Computed values

| formula | symmetry | case | functional | remark | relative resistivity change in a transverse magnetic field (orbital effect, averaged over three axes, B times mean free path of 100 T nm) [%] | relative resistivity change in a transverse magnetic field (orbital effect, averaged over three axes, B times mean free path of 1000 T nm) [%] | longitudinal Lorentz-force magnetoresistance Δρ/ρ0 (three-axis mean, B × mean free path = 100 T nm) [%] | longitudinal Lorentz-force magnetoresistance Δρ/ρ0 (three-axis mean, B × mean free path = 1000 T nm) [%] |
|---|---|---|---|---|---|---|---|---|
| LiRhIn2 | Fm-3m | r2SCAN structure | LAK + Boltzmann transport with a constant mean free path | not checked against measurements | 0.44 | 15 | 0.24 | 9.7 |
| Au2LaSi2 | I4/mmm, #139 | r2SCAN structure | LAK + Boltzmann transport with a constant mean free path | not checked against measurements | 0.55 | 23 | 0.46 | 21 |
| Ru2SrAs2 | I4/mmm, #139 | r2SCAN structure | r2SCAN + Boltzmann transport with a constant mean free path | not checked against measurements | 0.46 | 18 | 0.076 | 2.0 |
| Rh4Pb5 | Fmmm | r2SCAN structure, axes a < b < c | LAK + Boltzmann transport with a constant mean free path | not checked against measurements | 4.9 | 86 | 2.5 | 28 |
| PdSr2 | Pnma, #62 | r2SCAN structure, axes b < a < c | r2SCAN + Boltzmann transport with a constant mean free path | not checked against measurements | 2.8 | 110 | 0.64 | 9.6 |
| RhZrP | Pnma, #62 | r2SCAN structure, axes b < a < c | r2SCAN+SOC + Boltzmann transport with a constant mean free path | not checked against measurements; its Fermi surface is small, so slight doping could change this greatly | 6.7 | 280 | 1.2 | 16 |
| half-Heusler MgNiBi | F-43m | r2SCAN structure | PBEsol + Boltzmann transport with a constant mean free path | not checked against measurements | 0.78 | 21 | 1.0 | 20 |
| TaRhP | Pnma | r2SCAN structure, axes b < a < c | PBEsol + Boltzmann transport with a constant mean free path | not checked against measurements | 2.2 | 58 | 1.7 | 36 |
| Os3Ca2B5 | C2, #5 | r2SCAN structure, axes b < c < a | r2SCAN + Boltzmann transport with a constant mean free path | not checked against measurements | 0.66 | 23 | 0.60 | 26 |
| Sn4RuLi | I4/mcm, #140 | r2SCAN structure | r2SCAN+SOC + Boltzmann transport with a constant mean free path | not checked against measurements | 2.2 | 64 | 0.80 | 20 |
| Cu2Bi2YO4Se2 | I4/mmm, #139 | r2SCAN structure | r2SCAN + Boltzmann transport with a constant mean free path | not checked against measurements | 1.5 | 49 | 0.32 | 6.9 |
| Al3NiY3Ge2 | P-62m, #189 | r2SCAN structure | LAK + Boltzmann transport with a constant mean free path | not checked against measurements | 2.0 | 48 | 0.93 | 15 |
| Au4Ca3 | R-3, #148 | r2SCAN structure | PBEsol + Boltzmann transport with a constant mean free path | not checked against measurements | 4.4 | 94 | 2.3 | 38 |
| Au2Sr3 | R-3, #148 | r2SCAN structure | HSE06 + Boltzmann transport with a constant mean free path | not checked against measurements | 6.0 | 110 | 3.5 | 46 |
| D024 Pt3Zr | P63/mmc, #194 | r2SCAN structure | HSE06 + Boltzmann transport with a constant mean free path | not checked against measurements | 1.4 | 63 | 0.27 | 5.4 |
| ZrSi2-type hafnium disilicide | - | r2SCAN structure, axes c < a < b | r2SCAN+SOC + Boltzmann transport with a constant mean free path | not checked against measurements | 2.0 | 55 | 1.2 | 29 |
| Re3P4 | C2/m | r2SCAN structure, axes b < c < a | PBEsol + Boltzmann transport with a constant mean free path | not checked against measurements | 1.4 | 34 | 0.96 | 24 |
| Ru2Lu3Ge3 | Cmcm, #63 | r2SCAN structure, axes a < b < c | r2SCAN + Boltzmann transport with a constant mean free path | not checked against measurements | 1.6 | 38 | 0.58 | 10 |
| ReLu2C2 | Pnma, #62 | r2SCAN structure, axes b < a < c | r2SCAN + Boltzmann transport with a constant mean free path | not checked against measurements | 1.3 | 35 | 0.67 | 18 |
| Mg4BaGe3 | P4/mmm, #123 | r2SCAN structure | HSE06 + Boltzmann transport with a constant mean free path | not checked against measurements; its Fermi surface is small, so slight doping could change this greatly | 4.7 | 180 | 0.20 | 1.3 |
| La3Ir2 | R-3 | r2SCAN structure | PBEsol + Boltzmann transport with a constant mean free path | not checked against measurements; the structure isn't fully relaxed | 5.9 | 120 | 3.6 | 62 |
| ZrP | Fm-3m | r2SCAN structure | r2SCAN + Boltzmann transport with a constant mean free path | not checked against measurements | 0.34 | 12 | 0.13 | 2.9 |
| PbPd2Lu2 | P4/mbm, #127 | r2SCAN structure | r2SCAN+SOC + Boltzmann transport with a constant mean free path | not checked against measurements | 1.7 | 42 | 0.52 | 9.1 |
| ZnNi2La2 | Immm, #71 | r2SCAN structure, axes a < b < c | r2SCAN+SOC + Boltzmann transport with a constant mean free path | not checked against measurements | 2.1 | 59 | 0.81 | 22 |
| LiB | P63/mmc | r2SCAN structure | LAK + Boltzmann transport with a constant mean free path | not checked against measurements; the lattice has imaginary phonons at 295 K in one or more functionals | 1.6 | 41 | 0.93 | 15 |
| Ta5As4 | I4/m | r2SCAN structure | LAK + Boltzmann transport with a constant mean free path | not checked against measurements | 2.9 | 67 | 1.9 | 41 |
| RhNb | P4/mmm, #123 | r2SCAN structure | r2SCAN+SOC + Boltzmann transport with a constant mean free path | not checked against measurements; the lattice has imaginary phonons at 295 K in one or more functionals | 0.39 | 13 | 0.14 | 5.7 |
| IrTiSi | Pnma, #62 | r2SCAN structure, axes b < a < c | LAK + Boltzmann transport with a constant mean free path | not checked against measurements | 1.0 | 38 | 0.69 | 20 |
| TaNiTe2 | Pmna | r2SCAN structure, axes c < b < a | r2SCAN+SOC + Boltzmann transport with a constant mean free path | not checked against measurements; without dispersion, so weakly bound layers or chains may lie too far apart | 2.1 | 61 | 0.54 | 13 |
| BaAs3 | C2/m, #12 | r2SCAN structure, axes c < b < a | r2SCAN+SOC + Boltzmann transport with a constant mean free path | not checked against measurements; without dispersion, so weakly bound layers or chains may lie too far apart; its Fermi surface is small, so slight doping could change this greatly; it has a gap, or nearly one, in some functional, so may be no metal | 5.2 | 260 | 0.78 | 7.2 |
| Ni3Mg2Si Laves phase | - | r2SCAN structure | LAK + Boltzmann transport with a constant mean free path | not checked against measurements | 1.8 | 63 | 1.0 | 33 |
| LuNiGa2 | Cmcm | r2SCAN structure, axes a < c < b | PBEsol + Boltzmann transport with a constant mean free path | not checked against measurements | 1.4 | 26 | 0.37 | 8.9 |